First-principles data

| crystal | symmetry | system | functional | remark | result |
|---|---|---|---|---|---|
| B2 ScRu | - | uniaxial [001] strain of -1.2% | MACE-MPA-0 (machine-learned potential) | without LO-TO splitting | top optical phonon 169 cm⁻¹ |
| InSc₅N₅Sb | No. 156 | - | optB88-vdW | - | density of states within about 0.4 eV of the Fermi level 0.186 states/eV per atom |
| WSSe | - | sheet, -0.75% biaxial strain in its plane | CHGNet 0.3.0 (machine-learned potential) | without LO-TO splitting | top optical phonon 390 cm⁻¹ |
| NaHZnSiO₄ | No. 19 | (100) plane strained biaxially by +0.75% | HSE06@PBE | - | theoretical band gap 5.40 eV |
| MnCoNi₆ | No. 123 | (001) in-plane biaxial strain of +4.5%, no out-of-plane cell relaxation | PBE | - | mean distance to the nearest neighbour 2.550 Å; shortest distance from Ni to its first shell of neighbours 2.530 Å; longest distance from Ni to its first shell of neighbours 2.619 Å |
| SrPbZrTiO₆ | No. 216 | - | PBE | - | lattice constant a 8.126 Å; density 6.559 g/cm³; mean distance to the nearest neighbour 2.165 Å; shortest distance from Zr to its first shell of neighbours 2.090 Å; longest distance from Zr to its first shell of neighbours 2.090 Å |
| ordered Ge₀.₂₅Si₀.₇₅O₂ | No. 12 | - | vdW-DF-C09 | - | hole mass (harmonic mean over directions) 1.242 m_e |
| ordered Sn₀.₁₂₅Ge₀.₈₇₅S₀.₂₅Se₀.₇₅ | No. 6 | (001) plane strained biaxially by +1.6% | rev-vdW-DF2 | - | longest distance from Sn to its first shell of neighbours 2.762 Å; strain normal to the (001) plane -0.628 % |